{"compound": "tetragonal Bi₃Eu", "space_group": "P4/mmm, no. 123", "method": "PBEsol", "V/N [Å3/atom]": 29.8}
{"compound": "rhombohedral Zr₃C", "space_group": "R-3c, no. 167", "method": "MACE-MPA-0 (machine-learned potential)", "modulus of rigidity (Hill average) [GPa]": 42.60, "modulus of elasticity (Hill average) [GPa]": 114.5, "stiffness matrix element C11 [GPa]": 175.3, "stiffness matrix element C12 [GPa]": 92.06, "stiffness matrix element C13 [GPa]": 91.47, "stiffness matrix element C33 [GPa]": 202.7}
{"compound": "tetragonal Zr₂PbBaO₆", "space_group": "I4mm, no. 107", "system": "+1% uniaxial strain parallel to [100]", "method": "MACE-MPA-0 (machine-learned potential)", "V/N [Å3/atom]": 15.4}
{"compound": "hexagonal ordered Hf₀.₅Ti₀.₅N", "space_group": "P-6m2, no. 187", "method": "PBE", "V/N [Å3/atom]": 10.7}
{"compound": "HfZrGe2O8", "space_group": "I-4m2", "method": "PBE", "remark": "doubtful: it includes the strain energy of another functional's geometry", "heat of formation [eV atom⁻¹]": -2.52}
{"compound": "orthorhombic Mo₂TaCN₂", "space_group": "Amm2, no. 38", "method": "r2SCAN", "computed E_g [eV]": 0.00}
{"compound": "cubic In₄AsN₃", "space_group": "P-43m, no. 215", "system": "+0.75% uniaxial strain parallel to [001]", "method": "CHGNet 0.3.0 (machine-learned potential)", "V/N [Å3/atom]": 19.0}
{"compound": "monoclinic ordered Cd₀.₂₅Hg₀.₂₅Zn₀.₅S", "space_group": "Cm, no. 8", "method": "PBE", "computed smallest direct gap [eV]": 0.887}
{"compound": "rhombohedral ordered NaCl₀.₅Br₀.₅", "space_group": "R-3m, no. 166", "system": "-1% (10-10) biaxial strain", "method": "PBE", "static dielectric constant": 6.6}
{"compound": "epsilon-InSe", "space_group": "P-6m2, no. 187", "system": "-3% (0001) biaxial strain", "method": "PBE+D4", "V/N [Å3/atom]": 28.1}
{"compound": "Fe2Co3Ni3", "space_group": "P-4m2", "system": "-2.4% biaxial strain in the (001) plane", "method": "PBEsol", "V/N [Å3/atom]": 10.4}
{"compound": "trigonal ordered Hg₀.₅Zn₀.₅S", "space_group": "P3m1, no. 156", "system": "under 2 GPa", "method": "MACE-MPA-0 (machine-learned potential)", "lowest zone-centre optic mode frequency (negative when imaginary) [cm-1]": 45.83}